Computed values

Formula; Space group; System; Theory; Remark; Highest zone-center phonon frequency [cm-1]
ZrCoNiZn; F222, orthorhombic; -; PET-OMat-S (machine-learned potential); "doubtful: it relaxed to a cell whose proportions differ from the given one's by over 8%; without LO-TO splitting"; 222
ThFe₂Si₂; I4/mmm, tetragonal; -2.4% [100] uniaxial strain; PET-OMat-S (machine-learned potential); without LO-TO splitting; 425
Sn2HfS6; -; sheet, on the lattice of Sn2PtS6; r²SCAN; without LO-TO splitting; 359
InAlB₂N₄; I4̄2m, tetragonal; -; GGA-PBEsol; without LO-TO splitting; 893
Au2InSn4; R-3m; -; HSE; without LO-TO splitting; 140
cubic perovskite LaScO₃; Pm3̄m, cubic; -; r²SCAN; without LO-TO splitting; 659
CsRhS2; R3m; -; HSE; without LO-TO splitting; 331
CaAg₆Ge₂; P4/mmm, tetragonal; -; MACE-MPA-0 (machine-learned potential); without LO-TO splitting; 224
VS₂; -; free-standing 2D crystal; SevenNet-0 (machine-learned potential); without LO-TO splitting; 347
MnCoHfSi₂; I4̄m2, tetragonal; -; r²SCAN; without LO-TO splitting; 483
HfZr₄CN₄; R3m, rhombohedral; -; MACE-MPA-0 (machine-learned potential); without LO-TO splitting; 528
HfTiAsSb; P6₃mc, hexagonal; -; GGA-PBEsol; without LO-TO splitting; 264
C₁₀H₈Br₂I₂N₂Pd; P1̄, triclinic; -; rVV10; without LO-TO splitting; 3119
Au₆PbBi; Pmm2, orthorhombic; -; GGA-PBEsol; without LO-TO splitting; 141
Hg₃Cd₅S₇Se; P3m1, trigonal; -; Stillinger-Weber (force field); without LO-TO splitting; 373
LaCuGe; P-6m2; -; vdW-DF3-opt1; without LO-TO splitting; 223
CaNi₂Pd₂Pb₆; Amm2, orthorhombic; -; PET-OMat-S (machine-learned potential); without LO-TO splitting; 150
Mg₃GeO; Pm3̄m, cubic; -; MACE-MPA-0 (machine-learned potential); without LO-TO splitting; 399
Fe₂Ru₉Cu; P4/mmm, tetragonal; -; PET-OMat-S (machine-learned potential); without LO-TO splitting; 238
Cu2Ag3Sn; Cmmm; -; GGA-PBEsol; without LO-TO splitting; 175
Bi3O4Br; P4/mmm; -; MACE-MPA-0 (machine-learned potential); without LO-TO splitting; 479
Zr4NbN4; I4/m; -; PET-OMAD-S (machine-learned potential); without LO-TO splitting; 563
HfZrTi₂Ni₂Ru₂; P4̄m2, tetragonal; -; GGA-PBEsol; without LO-TO splitting; 275
Ag₂HgSnSTe₃; Cm, monoclinic; -; PET-OMat-S (machine-learned potential); without LO-TO splitting; 276